Simulation summary

Calculations on an O atom (bonded to 4 In at 2.20 to 2.23 Å) in low-density amorphous structure of InGaZnO4 at 5.53 grams per cubic centimetre (defect-free, quenched sample 5) with LAK on r2SCAN geometries (remark: such values missed their lab check; a learned potential made the glass) yield a ¹⁷O quadrupolar coupling constant C_Q of -1.67 MHz.